DFT results

We ran PBEsol on InPt2Y [#11] and found that its formation energy from the elements is -0.91 eV per atom.

We ran r2SCAN on the (110) surface of TaRu2In [P4/mmm] (9.0 Å film) and found that its mean nearest-neighbour (NN) spacing is 2.638 Å, its film thickness measured between the outermost atomic centers is 7.398 Å and its shortest interatomic distance d_min is 2.560 Å.

When the neutral tin vacancy (VSn) (site 1 of 2) in Sn2PbS3 [#2] (pure-element reservoirs, 36-atom supercell) is calculated with PBEsol, the defect formation enthalpy ΔHf is 2.00 eV.

We ran r2SCAN on a bismuth dopant on an antimony site (BiSb) in permingeatite (Cu3SbSe4) (1 of 4 replaced) and found that its DOS within ~0.4 eV of EF is 0.402 states/eV per atom.